[HSE06] S2 Sc2 Se1 (space group Immm): average volume per atom = 23 Å³ per atom
[r2SCAN] gallium vanadate (space group C2/m): ρ_calc = 4.49 g/cc, cohesive energy = 5.45 eV/atom